Simulation summary

[MACE-MPA-0 (machine-learned potential)] In₃O₄I in P4/mmm: volume = 16.8 Å³/atom
[vdW-DF-cx] MgScIrNi in F4̄3m: volume = 15.1 Å³/atom
[MACE-MPA-0 (machine-learned potential)] SrMoF₆ in I4/m (remark: doubtful): volume = 22.1 Å³/atom
[DFT (PBEsol)] RbZnSb in P6₃/mmc: volume = 32.7 Å³/atom